DFT results

Sc₂GaN₃ in P-3m1, #164 (+1% biaxial strain parallel to (0001)) was studied in DFT-PBE (remark: without LO-TO splitting), where its highest-frequency Γ mode without LO–TO splitting equals 620 cm⁻¹.